Computed values

reduced-density amorphous InGaZnO4 (ρ = 4.75 g cm⁻³), O atom (bonded to 1 In, 2 Ga and 1 Zn; 2.86 Å from the defect) at interstitial H (charge -1; as H on metal; nearest metals Ga at 1.6 Å, Ga at 3.3 Å, Zn at 3.5 Å, Zn at 3.5 Å and Ga at 3.6 Å); DFT (r2SCAN) (remark: not checked against measurements; a learned potential made the glass; usually not the lowest form at this charge; includes a lasting rearrangement of the glass; without the cell's charged background, about 0.2 eV higher per unit of positive charge; with the core hole its sign may differ); O 1s binding energy shift without final-state effects, relative to the O average in the defect-free film 0.08 eV; ΔEB(O 1s, initial state) with respect to the same site in the defect-free cell 0.14 eV
amorphous In-Ga-Zn oxide (In:Ga:Zn = 4:1:1), O atom (bonded to 2 In, 1 Ga and 1 Zn; 3.08 Å from the defect) at an O vacancy holding one H (charge -1; as H on metal; the missing O was bonded to 4 In; nearest metals Ga at 1.7 Å, In at 1.7 Å, In at 1.8 Å, In at 3.2 Å and Zn at 3.6 Å); DFT (r2SCAN) (remark: not checked against measurements; a learned potential made the glass; it may ionize in a larger cell; metals trap two of the electrons, and in HSE06 such forms are almost never as stable as charge +1; without the cell's charged background, about 0.2 eV higher per unit of positive charge; with the core hole its sign may differ); O 1s binding energy shift without final-state effects, relative to the O average in the defect-free film 0.24 eV; ΔEB(O 1s, initial state) with respect to the same site in the defect-free cell -0.11 eV
amorphous In-Ga-Zn oxide (In:Ga:Zn = 1:1:2), O atom (bonded to 1 In and 2 Zn; 3.94 Å from the defect) at interstitial H (charge +1; as a hydroxyl; nearest metals Ga at 2.4 Å, Ga at 2.6 Å, In at 2.8 Å, Zn at 3.1 Å and In at 3.3 Å); DFT (r2SCAN) (remark: not checked against measurements; a learned potential made the glass; without the cell's charged background, about 0.2 eV higher per unit of positive charge; with the core hole its sign may differ); O 1s binding energy shift without final-state effects, relative to the O average in the defect-free film -0.73 eV; ΔEB(O 1s, initial state) with respect to the same site in the defect-free cell 0.03 eV
amorphous In2O3 (a-In2O3), O atom (bonded to 4 In; 3.19 Å from the defect) at an O vacancy (charge 0; the missing O was bonded to 4 In; nearest metals In at 1.8 Å, In at 2.2 Å, In at 2.9 Å, In at 3.0 Å and In at 3.1 Å); DFT (r2SCAN) (remark: not checked against measurements; a learned potential made the glass; it may ionize in a larger cell; includes a lasting rearrangement of the glass; with the core hole its sign may differ); O 1s binding energy shift without final-state effects, relative to the O average in the defect-free film 0.56 eV; ΔEB(O 1s, initial state) with respect to the same site in the defect-free cell 0.33 eV
a-InGaZnO (In:Ga:Zn = 1:3:2), O atom (bonded to 1 In and 2 Ga; 3.07 Å from the defect) at interstitial H (charge -1; as a hydroxyl; nearest metals Ga at 2.4 Å, In at 2.7 Å, In at 2.8 Å, Ga at 3.1 Å and Zn at 3.4 Å); DFT (r2SCAN) (remark: not checked against measurements; a learned potential made the glass; metals trap two of the electrons, and in HSE06 such forms are almost never as stable as charge +1; without the cell's charged background, about 0.2 eV higher per unit of positive charge; with the core hole its sign may differ); O 1s binding energy shift without final-state effects, relative to the O average in the defect-free film 0.03 eV; ΔEB(O 1s, initial state) with respect to the same site in the defect-free cell 0.00 eV
amorphous Ga2O3 (a-Ga2O3), O atom (neighbours Ga at 1.92 Å (which has 5 O), Ga at 1.96 Å (3 O), Ga at 2.03 Å (5 O), Ga at 2.10 Å (5 O); 3.53 Å from the defect) at an O vacancy (charge 0; the missing O was bonded to 3 Ga; nearest metals Ga at 1.2 Å, Ga at 1.9 Å, Ga at 2.5 Å, Ga at 3.3 Å and Ga at 3.4 Å); DFT (r2SCAN) (remark: not checked against measurements; a learned potential made the glass; includes a lasting rearrangement of the glass; with the core hole its sign may differ); O 1s binding energy shift without final-state effects, relative to the O average in the defect-free film 0.12 eV; ΔEB(O 1s, initial state) with respect to the same site in the defect-free cell 0.64 eV
a-InGaZnO (In:Ga:Zn = 4:2:3), O atom (neighbours Ga at 1.93 Å (which has 5 O), Zn at 1.98 Å (4 O), In at 2.20 Å (6 O), In at 2.26 Å (5 O); 2.48 Å from the defect) at an O vacancy holding one H (charge +1; as H on metal; the missing O was bonded to 3 In and 1 Zn; nearest metals In at 2.1 Å, In at 2.3 Å, Zn at 2.3 Å, In at 2.4 Å and Zn at 3.2 Å); DFT (r2SCAN) (remark: not checked against measurements; a learned potential made the glass; without the cell's charged background, about 0.2 eV higher per unit of positive charge; with the core hole its sign may differ); O 1s binding energy shift without final-state effects, relative to the O average in the defect-free film 0.09 eV; ΔEB(O 1s, initial state) with respect to the same site in the defect-free cell 0.51 eV
a-InGaZnO (In:Ga:Zn = 10:1:1), O atom (bonded to 2 In and 1 Ga; 3.85 Å from the defect) at interstitial H (charge -1; as a hydroxyl; nearest metals In at 2.4 Å, In at 2.5 Å, In at 2.6 Å, In at 2.9 Å and In at 3.1 Å); DFT (r2SCAN) (remark: not checked against measurements; a learned potential made the glass; it may ionize in a larger cell; metals trap two of the electrons, and in HSE06 such forms are almost never as stable as charge +1; without the cell's charged background, about 0.2 eV higher per unit of positive charge; with the core hole its sign may differ); O 1s binding energy shift without final-state effects, relative to the O average in the defect-free film 0.32 eV; ΔEB(O 1s, initial state) with respect to the same site in the defect-free cell -0.18 eV